First-principles data

Formula & Symmetry & System & Theory & Remark & Result \\
\hline
Co₂HfCSi & Cmcm, #63 & - & DFT (r2SCAN) & - & average DOS within approximately ±0.4 eV of the Fermi level 0.692 states/eV per atom \\
Ba₂HfS₂Se₂ & I4/mmm, #139 & (100)-oriented surface, 7.4-Å-thick slab & hybrid DFT (HSE06) & - & surface formation energy 0.56 J m-2 \\
Cd4Zn3SeS6 & C2 & close pair & DFT (r2SCAN) & - & energy change ΔE on forming the pair from isolated defects -0.014 eV \\
intermetallic SrAu₂ZnSn & I4̄m2, #119 & zinc-site aluminum, site fraction 1/5 & DFT-PBEsol & - & substitution energy E_sub -0.35 eV \\
Ag₂HgSiS₃Te & Cm, #8 & (010)-oriented surface, 4.0-Å-thick slab & DFT-PBEsol & - & surface formation energy 0.33 J m-2 \\
Y₄C₂Te & R3̄m, #166 & (112̄0)-oriented surface, 7.4-Å-thick slab & DFT-PBEsol & - & surface formation energy 1.05 J m-2 \\
hafnium gallium sulfide (HfGaS) & P4/nmm, #129 & neutral gallium vacancy, 24-atom supercell, elemental reference states & DFT-PBEsol & - & E_f 1.43 eV \\
Al5P4Sb & I-4 & (100) surface, 13.3 Å film & hybrid DFT (HSE06) & - & theoretical VBM–CBM gap 1.12 eV \\
In4AlN3P2 & R3m & (11-20) surface, 7.3 Å film & hybrid DFT (HSE06) & - & theoretical VBM–CBM gap 1.32 eV \\
strontium palladium phosphide (SrPdP) & P6̄m2, #187 & - & DFT (r2SCAN) & - & formation energy -1.13 eV atom⁻¹ \\
Co2Ni2Ru3 & Cm & - & hybrid DFT (HSE06) & - & magnetization M 1.09 μB/atom \\
intermetallic Mg₆LaCu₂ & P4/mmm, #123 & - & SevenNet-l3i5 (machine-learned potential) & - & bulk modulus B_0 46 GPa \\
LaAg3Al2 & P6/mmm & - & BLYP & - & average DOS within approximately ±0.4 eV of the Fermi level 0.589 states/eV per atom \\
Sn₃Ge₃Si₂ & Pm, #6 & tin-site antimony (next to 1 Ge, 1 Si and 2 Sn), site fraction 1/12 & hybrid DFT (HSE06) & - & theoretical energy gap between occupied and unoccupied states 0.000 eV \\
PtTeCl₂ & P1̄, #2 & - & vdW-DF2 & doubtful & hole effective mass (harmonic mean over directions) 1.510 m_e \\
barium ruthenium phosphide (BaRuP) & P4/nmm, #129 & (100)-oriented surface, 6.0-Å-thick slab & DFT (LDA) & - & average DOS within approximately ±0.2 eV of the Fermi level 0.836 states/eV per atom \\